First-principles data

C14H4S12 (P-1); HSE06+D3(BJ); computed band-gap energy: 2.0 eV
A15 V3Ga, ferromagnetic order; GGA-PBEsol; computed band-gap energy: 0.0 eV [experiment: V3Ga (β, Cr3Si type, Pm-3n): band gap = 0 eV (a metal, no gap)]